Calculated properties

Within SOGGA, Sr$_6$Sn$_2$O (#164) (remark: doubtful: the average over energy may be far from the value at the Fermi level itself, and can even change the other way) is found to have a density of states within about 0.4 eV of the Fermi level of 0.345 states/eV per atom.
Within RPA@PBEsol, MoMnFeGa (F-43m) (remark: doubtful: it includes the strain energy of another functional's geometry) is found to have a formation energy of -0.1 eV per atom.
Within RPA@r2SCAN, ScNbCN (#187) (2 + 2 superlattice) is found to have a formation energy of -1.2 eV per atom.
Within optPBE-vdW, DyCuOTe (#129) is found to have a magnetic moment of 1.2 μB per atom.
Within HSE06, ordered GaAs$_{0.5}$Sb$_{0.5}$ (#166) is found to have a formation energy of 0.0 eV per atom.
Within EAM (force field), Zr8FeNiCo2 (P4212) (2 + 2 superlattice) (remark: doubtful: it relaxed to a cell whose proportions differ from the given one's by over 8%) is found to have a shear modulus (Hill average) of 37.50 GPa, a Young's modulus (Hill average) of 102.5 GPa, a Poisson's ratio (Hill average) of 0.367, a longitudinal speed of sound in a polycrystal of 4.911 km/s, a transverse speed of sound in a polycrystal of 2.254 km/s and an elastic Debye temperature of 288.3 K.
InSn (P-6m2) (3 + 3 superlattice) was studied in r2SCAN, where its density of states within about 0.4 eV of the Fermi level equals 0.515 states/eV per atom.
Within r2SCAN, AuIn$_2$Sn$_2$Sb (#10) (1 + 1 superlattice) is found to have a volume of 28 Å³ per atom.
Within r2SCAN, Co$_2$NiPdSi$_4$ (#1) (1 + 1 superlattice) is found to have a density of states within about 0.4 eV of the Fermi level of 0.351 states/eV per atom.
OsRuN4 (Pmn21) (2 + 2 superlattice) was studied in PBEsol, where its formation energy equals 0.3 eV per atom.
Within HSE06, wurtzite MgS (#186) is found to have an electron effective mass of 0.27 electron masses.
PdCu$_3$ (#139) was studied in v2-sregTM, where its density of states within about 0.4 eV of the Fermi level equals 0.329 states/eV per atom.
Within PBEsol, SrCaMgH$_6$ (#156) (1 + 1 superlattice) is found to have a formation energy of -0.5 eV per atom.
CrO$_2$ (#160) was studied in LDA (remark: doubtful: it includes the strain energy of another functional's geometry), where its formation energy equals -2.1 eV per atom. Experiment gives CrO2 (P42/mnm) a formation enthalpy of -143 kcal/mol.
CaNiSnGe$_2$ (#107) was studied in PET-OMat-S (machine-learned potential), where its elastic constant C44 equals 19.12 GPa, its highest zone-centre vibration of the computed cell equals 238.0 cm⁻¹, its Poisson's ratio (Hill average) equals 0.358, its longitudinal speed of sound in a polycrystal equals 4.134 km/s, its transverse speed of sound in a polycrystal equals 1.944 km/s and its elastic Debye temperature equals 238.0 K.
BaCaSi4 (P6/mmm) (1 + 1 superlattice) was studied in optPBE-vdW, where its density of states within about 0.4 eV of the Fermi level equals 0.521 states/eV per atom.
Within SevenNet-0 (machine-learned potential), Mn2N (Pnnm) is found to have a volume of 10 Å³ per atom.
NbZn$_2$Tl (#123) was studied in PBEsol+DMFT, where its calculated band gap equals 0.0 eV.
ordered HfZrCSe$_{0.5}$S$_{0.5}$ (#187) (3 + 3 superlattice) was studied in N12, where its density of states within about 0.4 eV of the Fermi level equals 0.206 states/eV per atom.
Within HSE06+D3(BJ), a 2D sheet of Co$_2$AsTe$_2$ (two layers, turned 180°, Te over Te) is found to have a density of states within about 0.2 eV of the Fermi level of 0.160 states/eV per atom.
ordered Mg$_{0.5}$Cd$_{0.5}$Se (#123) was studied in HSE06 (remark: doubtful: it includes the strain energy of another functional's geometry), where its formation energy equals -1.0 eV per atom.
Within rVV10, TiCoB$_3$ (#63) is found to have a density of states within about 0.4 eV of the Fermi level of 0.299 states/eV per atom.
TaTiNb4Mo6 (Cmmm) (2 + 2 superlattice) was studied in PBEsol, where its volume equals 16 Å³ per atom.
Ti4CO2N (P4/mmm) (2 + 2 superlattice) was studied in rMS-RPBEl, where its formation energy equals -1.8 eV per atom.